DFT results

Calculations on hexagonal Ti₃MoS₈ in P-6m2, #187 with DFT (LDA) (remark: doubtful) yield a DOS within ~0.4 eV of E_F of 0.293 states/eV per atom.
With DFT-PBE, we obtain for CoAs2 in Pa-3 a DOS within ~0.4 eV of E_F of 0.856 states/eV per atom and a total energy with respect to the P21/c structure of 183.2 meV per atom.
Calculations on tetragonal Mn in I4/mmm, #139 with DFT-PBE yield a DOS within ~0.4 eV of E_F of 1.242 states/eV per atom and a largest single-site spin moment (m_max) of 1.877 Bohr magnetons. Experimentally, Mn (α (A12), I-43m) has an ordered moment of 0.5 μB (for Mn, 24g1 site).
With DFT (LDA), we obtain for monoclinic TiNbN₂ in C2/m, #12 (+0.8% uniaxial deformation along [100]) a DOS within ~0.4 eV of E_F of 0.422 states/eV per atom, an E(ε) − E(0) of 0.750 meV per atom and a uniaxial stress σ (positive in tension) of 3.240 GPa.
Calculations on Co4NiSi10 in Immm (at 8 GPa) with LDA (VWN) yield a DOS within ~0.4 eV of E_F of 0.276 states/eV per atom.
Calculations on ReMoO5 in Cc (+1% biaxial strain in the (100) plane) with WC yield a DOS within ~0.4 eV of E_F of 0.368 states/eV per atom.
With DFT-PBEsol, we obtain for monoclinic Ga₆SbBi₅ in Cm, #8 (-4.5% uniaxial deformation along [010]) a DOS within ~0.4 eV of E_F of 0.102 states/eV per atom and a uniaxial stress σ (positive in tension) of -2.837 GPa.
With SCAN, we obtain for Nb4CN3 in Cm a DOS within ~0.4 eV of E_F of 0.331 states/eV per atom.
Calculations on trigonal ordered HfW₀.₅Mo₁.₅N₃ in P3m1, #156 (+1.6% uniaxial deformation along [0001]) with DFT-PBEsol yield a DOS within ~0.4 eV of E_F of 0.391 states/eV per atom, an E(ε) − E(0) of 5.191 meV per atom and a uniaxial stress σ (positive in tension) of 10.08 GPa.
Calculations on HfSi in Cmmm with DFT-PBE yield a DOS within ~0.4 eV of E_F of 0.506 states/eV per atom and a total energy with respect to the Pnma structure of 359.0 meV per atom.
With DFT-r2SCAN, we obtain for HfTi2Mo3N6 in P3m1 (-1.6% biaxial strain in the (0001) plane) a DOS within ~0.4 eV of E_F of 0.368 states/eV per atom, an E(ε) − E(0) of 9.665 meV per atom and an avg. in-plane stress (+ = tension) of -9.567 GPa.
With DFT-r2SCAN, we obtain for trigonal TiNb₃C₂N₂ in P3m1, #156 (+1% (0001) biaxial strain) a DOS within ~0.4 eV of E_F of 0.480 states/eV per atom, an E(ε) − E(0) of 4.299 meV per atom and an avg. in-plane stress (+ = tension) of 6.366 GPa.